DFT results

1. solid Fe(C11H16O2)(CO)3 (C11H16O2 has SMILES CC(C)(C)C(=O)OC1=CC=CCC1), molecular crystal, space group P21/c, 4 formula units per primitive cell: rev-vdW-DF2 dens. 1.513 g/cm^3, unique-axis cell parameter 6.344 angstrom
2. IrAl [Pm-3m], random substitution of iridium by chlorine, 11.8 per 100 lattice sites, or 24% of the Ir sites: PBEsol (remark: the lattice partly rebuilt itself on relaxing; a cell changed shape, which a film might not allow; not fully relaxed) volumetric mass density 10.1 g/cm^3, (V − V_perfect)/V_perfect at equal number of lattice sites (uncertainty ≥ 0.5 pp) 11.5 %